Simulation summary

crystal  space group  theory  L* value  CIE a*  yellowness (b*)  metric chroma C*ab
trigonal GaPd3Sc2  P-3m1  r2SCAN  69  14  12  19
monoclinic Ge2IrRh  P2_1/m  r2SCAN  73  0.00  -2  2
hexagonal Bi2Ca3PtSn3  P-62m  r²SCAN+rVV10  77  -2  -3  4
Nb2Ru3Al  Cmmm  r2SCAN  79  -3  -3  4
Li2Sn  Cmcm  r2SCAN  81  -3  2  4
orthorhombic CaSb5Sc4  Immm  r²SCAN+rVV10  70  0.00  -2  2
Ca2MgZnN  P4/mmm  r2SCAN  58  7  -7  10
tetragonal CuRh2Y5  I4/mcm  r2SCAN  78  1  3  3
orthorhombic AuFePd  Cmcm  r2SCAN  79  0.00  0.00  1
Hf3NbC2As2  P3m1  r2SCAN  73  4  6  7
monoclinic Pd2SnY  P2_1/m  r2SCAN  73  8  17  19
tetragonal CoPrSi  P4/nmm  r2SCAN  75  -4  10  11
MnCoNiSi  F-43m  r2SCAN  74  -8  6  10
tetragonal GePdSr  I4_1md  r2SCAN  77  -3  3  4
tetragonal Cu3Mg  I4/mmm  r2SCAN  88  5  27  27
rhombohedral S4SeSi3Y8  R-3m  r2SCAN  64  1  3  3